Calculated properties

Zr2SnTiO8 (I-42m) was studied in PBE, where its a-axis length equals 5.068 Å, its c-axis lattice parameter equals 10.61 Å, its crystallographic density Dx equals 5.815 g/cc and its mean NN distance equals 1.989 Å.
tetragonal MgSn3O4 (P4mm, No. 99) (under 6 GPa pressure) was studied in PBE+D3(BJ), where its a-axis length equals 3.825 Å, its c-axis lattice parameter equals 8.206 Å, its crystallographic density Dx equals 6.146 g/cc, its mean NN distance equals 2.123 Å, its shortest Mg nearest-neighbour distance equals 1.961 Å and its maximum first-shell Mg–neighbour separation r_max equals 1.961 Å.
rhombohedral Li3Ni3TeO8 (R-3m, No. 166) was studied in PBE+U, where its a-axis length equals 6.007 Å and its c-axis lattice parameter equals 14.75 Å.
Within PBE, rhombohedral Li2HfWO6 (R3, No. 146) is found to have an a-axis length of 5.216 Å, a c-axis lattice parameter of 13.97 Å, a crystallographic density Dx of 7.150 g/cc and a mean NN distance of 1.967 Å.
Within PBE, trigonal HfTiSn2O8 (P3m1, No. 156) (uniaxial strain ε = +1.5% along [0001]) is found to have an a-axis length of 6.193 Å, a c-axis lattice parameter of 10.35 Å, a crystallographic density Dx of 2.858 g/cc, a mean NN distance of 1.885 Å, a shortest Hf nearest-neighbour distance of 1.923 Å and a maximum first-shell Hf–neighbour separation r_max of 1.955 Å.
Within PBEsol, C15 YIr2 (Fd-3m) is found to have an a-axis length of 7.493 Å, a crystallographic density Dx of 14.95 g/cc, a mean NN distance of 2.802 Å, a shortest Ir nearest-neighbour distance of 2.649 Å and a maximum first-shell Ir–neighbour separation r_max of 2.649 Å. As measured, YIr2 (Fd-3m) has a = 7.526 Å (MgCu2 type (C15)).
Within PBE, monoclinic MgBiSbSe4 (C2/m, No. 12) is found to have an a-axis length of 13.47 Å, a b of 4.071 Å, a c-axis lattice parameter of 15.90 Å, a crystallographic density Dx of 5.637 g/cc, a mean NN distance of 2.707 Å and a conventional unit-cell parameter β of 115.0 degrees.
Within PBE, rhombohedral Li2MnV3O8 (R3m, No. 160) is found to have an a-axis length of 5.795 Å, a c-axis lattice parameter of 14.81 Å, a crystallographic density Dx of 4.044 g/cc, a mean NN distance of 1.947 Å, a shortest Li nearest-neighbour distance of 1.924 Å and a maximum first-shell Li–neighbour separation r_max of 2.109 Å.
rhombohedral B6N5As (R32, No. 155) (under 1.5 GPa pressure) was studied in rev-vdW-DF2, where its a-axis length equals 4.617 Å, its c-axis lattice parameter equals 19.07 Å, its crystallographic density Dx equals 2.969 g/cc, its mean NN distance equals 1.512 Å, its shortest As nearest-neighbour distance equals 1.819 Å and its maximum first-shell As–neighbour separation r_max equals 1.819 Å.
Within r2SCAN, Si6Ge5C (Cm) is found to have an a-axis length of 6.526 Å, a b of 11.34 Å, a c-axis lattice parameter of 6.523 Å, a crystallographic density Dx of 3.960 g/cc, a mean NN distance of 2.186 Å and a conventional unit-cell parameter β of 109.2 degrees.
trigonal NbVN2 (P3m1, No. 156) (uniaxial strain ε = +1% along [1-100]) was studied in PBE, where its a-axis length equals 3.126 Å, its c-axis lattice parameter equals 5.711 Å, its crystallographic density Dx equals 5.952 g/cc, its mean NN distance equals 1.910 Å, its shortest V nearest-neighbour distance equals 1.843 Å and its maximum first-shell V–neighbour separation r_max equals 1.945 Å.
Within PBE, cubic Y12Fe6Pb (Im-3, No. 204) is found to have an a-axis length of 9.774 Å.
monoclinic Ga3AlO6 (Cm, No. 8) (uniaxial strain ε = +2.4% along [100]) was studied in PBEsol, where its a-axis length equals 12.44 Å, its b equals 2.987 Å, its c-axis lattice parameter equals 5.729 Å, its crystallographic density Dx equals 5.339 g/cc, its mean NN distance equals 1.861 Å and its shortest Ga nearest-neighbour distance equals 1.834 Å.
trigonal MgZnO2 (P3m1, No. 156) ((0001) in-plane biaxial strain of -1.5%) was studied in PBEsol, where its a-axis length equals 3.218 Å, its c-axis lattice parameter equals 5.214 Å, its crystallographic density Dx equals 4.320 g/cc, its mean NN distance equals 1.962 Å, its shortest O nearest-neighbour distance equals 1.952 Å and its maximum first-shell O–neighbour separation r_max equals 1.980 Å.
monoclinic Co2Ni2SiGe3 (Pm, No. 6) was studied in PBEsol, where its a-axis length equals 5.280 Å, its b equals 3.253 Å, its c-axis lattice parameter equals 5.860 Å, its crystallographic density Dx equals 7.940 g/cc, its mean NN distance equals 2.300 Å and its conventional unit-cell parameter β equals 90.22 degrees.
monoclinic Ti3GeO8 (Pm, No. 6) (uniaxial strain ε = +1% along [010]) was studied in PBEsol, where its a-axis length equals 5.893 Å, its b equals 3.764 Å, its c-axis lattice parameter equals 8.769 Å, its crystallographic density Dx equals 2.939 g/cc, its mean NN distance equals 1.823 Å and its shortest Ge nearest-neighbour distance equals 1.754 Å.
Within PBEsol, monoclinic Ti2WNiSi4 (Pm, No. 6) is found to have an a-axis length of 4.841 Å, a b of 3.697 Å, a c-axis lattice parameter of 6.179 Å, a crystallographic density Dx of 6.847 g/cc, a mean NN distance of 2.377 Å and a conventional unit-cell parameter β of 98.91 degrees.
hexagonal WSSe (P-6m2, No. 187) was studied in PBE+D3(BJ), where its a-axis length equals 3.214 Å, its c-axis lattice parameter equals 12.46 Å, its crystallographic density Dx equals 8.780 g/cc and its mean NN distance equals 2.473 Å.
Within PBEsol, monoclinic PdRuCo8 (P2/m, No. 10) is found to have an a-axis length of 6.157 Å, a b of 2.530 Å, a c-axis lattice parameter of 7.466 Å, a crystallographic density Dx of 10.04 g/cc, a mean NN distance of 2.434 Å and a conventional unit-cell parameter β of 105.2 degrees.
Within PBE, hexagonal Sc2SeTe2 (P-6m2, No. 187) ((0001) in-plane biaxial strain of -2%) is found to have an a-axis length of 4.276 Å, a c-axis lattice parameter of 9.400 Å, a crystallographic density Dx of 4.732 g/cc, a mean NN distance of 2.780 Å, a shortest Sc nearest-neighbour distance of 2.469 Å and a maximum first-shell Sc–neighbour separation r_max of 3.011 Å.
Within PBEsol, wurtzite CdSe (P63mc) is found to have an a-axis length of 4.296 Å, a c-axis lattice parameter of 7.013 Å, a crystallographic density Dx of 5.672 g/cc, a mean NN distance of 2.629 Å, a shortest Cd nearest-neighbour distance of 2.629 Å and a maximum first-shell Cd–neighbour separation r_max of 2.634 Å. Measurements on it find a = 4.3, c = 7.02 Å (hexagonal, single crystal) and a density of 5.66 g/cm³.
monoclinic Fe7Co6Ni (P2/m, No. 10) was studied in PBE, where its a-axis length equals 6.342 Å, its b equals 2.869 Å, its c-axis lattice parameter equals 8.965 Å, its crystallographic density Dx equals 8.261 g/cc, its mean NN distance equals 2.459 Å and its conventional unit-cell parameter β equals 98.17 degrees.
Within r2SCAN, rhombohedral Cu3VSeS3 (R3m, No. 160) ((0001) in-plane biaxial strain of +2.25%) is found to have an a-axis length of 7.924 Å, a c-axis lattice parameter of 9.051 Å, a crystallographic density Dx of 4.218 g/cc, a mean NN distance of 2.246 Å, a shortest Cu nearest-neighbour distance of 2.272 Å and a maximum first-shell Cu–neighbour separation r_max of 2.761 Å.
Within PBEsol, monoclinic Pd2Au3Cu2Si3 (P2/m, No. 10) (uniaxial strain ε = +1.6% along [010]) is found to have an a-axis length of 5.752 Å, a b of 2.882 Å, a c-axis lattice parameter of 9.468 Å, a crystallographic density Dx of 11.10 g/cc, a mean NN distance of 2.454 Å and a shortest Cu nearest-neighbour distance of 2.360 Å.